Computed values

At the r2SCAN+rVV10 level, a surface Si atom (bonded to Co, and to 2 Cl and P of the adsorbate; 1.1 Å above the adsorbate-free surface's top heavy atom) beside reacted PCl3 (split into P (on Co and Si), 2 × Cl (on Si) and Cl (on Co and Si)) on bare CoSi2(111) slab whose topmost trilayer is Si–Co–Si (θ = 0.91 nm⁻²) (remark: other products may be lower) shows a length of the Si–Co bond of 2.21 Å, a length of the shortest silicon–chlorine bond to the adsorbate of 2.06 Å, a longest Si–Cl(ads) bond length of 2.15 Å and a Si–P(ads) bond length of 2.37 Å.